Calculated properties

FeGa2Se4 (space group I-42m, tetragonal) by r2SCAN meta-GGA -> largest spin moment on one atom 3.353 μB
CaBiO2I (space group I4mm), (100) surface, 6.0 Å film by HISS+SOC -> calculated band gap 1.36 eV
15R-zinc monosulfide, Sb_Zn center (site 2 of 5), 5% Sb doping by GGA-PBEsol -> calculated widest gap near the Fermi level 1.282 eV, calculated gap between filled and empty levels 0.000 eV [observed: undoped ZnS (sphalerite, F-43m): band gap 3.6 eV (at Γ)]
Ag2CdGeSe3Te(010) surface (space group Cm, monoclinic), 12.6 Å slab by HISS -> electron affinity 4.44 eV